First-principles data

## a 5-layer stack of BN in Ab Ca Ab Ba Ac stacking, sites lettered from the bottom, anions in capitals
optB86b-vdW results
remark: not checked against measurements
Ev vs. top-surface vacuum level: -5.768 eV
E_CBM w.r.t. the vacuum above the top surface: -1.593 eV

## bilayer 3R-MoSe₂ with stacking sequence AbA-BcB from bottom to top, biaxial strain of -2%, stacking sequence read from the bottom up, capital letters denote anions
rev-vdW-DF2 with spin-orbit coupling results
remark: not checked against measurements
K-point valence band edge referenced to the upper vacuum level: -5.353 eV
contribution of layer 1 from the bottom to the valence band maximum: 1 %
contribution of layer 2 from the bottom to the valence band maximum: 99 %
E_CBM at wave vector 0.55 × ΓK w.r.t. the vacuum above the top surface: -4.224 eV
CBM weight on layer 1 from the bottom: 57 %
CBM weight on layer 2 from the bottom: 43 %

## 4L-WSe₂ (AbA/BcB/CaC/BcB), stacking listed bottom to top, anions in uppercase
optB86b-vdW results
remark: not checked against measurements
Ev vs. top-surface vacuum level: -5.046 eV
E_CBM w.r.t. the vacuum above the top surface: -3.926 eV

## 4L WS₂ (AbA/CaC/AbA/BaB), stacking listed bottom to top, anions in uppercase
rev-vdW-DF2 results
remark: not checked against measurements
Ev vs. top-surface vacuum level: -5.407 eV
E_CBM w.r.t. the vacuum above the top surface: -4.284 eV

## a 4-layer stack of InSe in AbbA CaaC BccB CbbC stacking, sites lettered from the bottom, anions in capitals
r2SCAN+rVV10 results
remark: not checked against measurements
vacuum-aligned VBM (upper-side vacuum as zero, at 0.11 of the Γ-to-K path): -5.724 eV
contribution of layer 1 from the bottom to the valence band maximum: 16 %
contribution of layer 2 from the bottom to the valence band maximum: 36 %
contribution of layer 3 from the bottom to the valence band maximum: 35 %
contribution of layer 4 from the bottom to the valence band maximum: 14 %
energy of the conduction band bottom at the zone centre with the top-side vacuum level set to zero: -4.545 eV

## an antiparallel bilayer of PtSe2 in AbC AcB stacking, at -2% biaxial strain, sites lettered from the bottom, anions in capitals
optB86b-vdW results
remark: not checked against measurements
Ev vs. top-surface vacuum level: -5.226 eV
E_CBM w.r.t. the vacuum above the top surface: -4.600 eV

## a 4-layer stack of MoS2 in AbA BcB CbC AcA stacking, sites lettered from the bottom, anions in capitals
HSE06 on r2SCAN+rVV10 geometries results
remark: not checked against measurements
valence band maximum at the Γ point with respect to the top-surface vacuum level: -5.744 eV
contribution of layer 1 from the bottom to the valence band maximum: 10 %
contribution of layer 2 from the bottom to the valence band maximum: 40 %
contribution of layer 3 from the bottom to the valence band maximum: 40 %
contribution of layer 4 from the bottom to the valence band maximum: 10 %
conduction band minimum at K relative to the top vacuum level: -4.212 eV

## monolayer HfS2 on a polar monolayer of CuInP2S6, √3×√3 on 1×1 cells, rotated by 30°, the polar layer strained to fit, the polar layer's dipole away from HfS2, which lies on its side without the Cu
HSE06 on r2SCAN+rVV10 geometries results
remark: not checked against measurements
valence band maximum relative to the vacuum above (at Γ in the supercell's folded zone): -7.027 eV
contribution of layer 1 from the bottom to the valence band maximum: 0.00 %
contribution of layer 2 from the bottom to the valence band maximum: 100 %
conduction band minimum relative to the vacuum above (at M in the supercell's folded zone): -4.938 eV
CBM weight on layer 1 from the bottom: 1 %
CBM weight on layer 2 from the bottom: 99 %

## a stack of MoSe2, MoSe2 and WSe2 (bottom to top) in AbA BaB CbC stacking, sites lettered from the bottom, anions in capitals, strained to a common lattice
HSE06 on r2SCAN+rVV10 geometries results
remark: not checked against measurements
valence band maximum at the Γ point with respect to the top-surface vacuum level: -5.383 eV
contribution of layer 1 from the bottom to the valence band maximum: 14 %
contribution of layer 2 from the bottom to the valence band maximum: 54 %
contribution of layer 3 from the bottom to the valence band maximum: 31 %
E_CBM at wave vector 0.56 × ΓK w.r.t. the vacuum above the top surface: -3.753 eV
CBM weight on layer 1 from the bottom: 40 %

## a stack of α-In2Se3-type Ga2Se3 (fourfold side up), α-In2Se3-type Ga2Se3 (fourfold side down) and α-In2Se3-type Ga2Se3 (fourfold side down) (bottom to top) in AcBbA BcCaB CaAbC stacking, sites lettered from the bottom, anions in capitals
optB86b-vdW results
remark: not checked against measurements; rough, as the gap is nearly or fully closed
Ev vs. top-surface vacuum level: -6.141 eV
E_CBM w.r.t. the vacuum above the top surface: -6.156 eV

## a stack of WS2, MoS2 and WS2 (bottom to top) in AbA CaC AcA stacking, sites lettered from the bottom, anions in capitals, strained to a common lattice
rev-vdW-DF2 results
remark: not checked against measurements
Ev vs. top-surface vacuum level: -5.495 eV
E_CBM w.r.t. the vacuum above the top surface: -4.399 eV

## parallel bilayer of CdI2-type ZnCl2 on H-MoTe2 in AbA BcA stacking, stacking notation starts at the bottom, capitals mark anions, common in-plane lattice imposed on the layers
LDA results
remark: not checked against measurements
Ev vs. top-surface vacuum level: -5.020 eV
E_CBM w.r.t. the vacuum above the top surface: -3.758 eV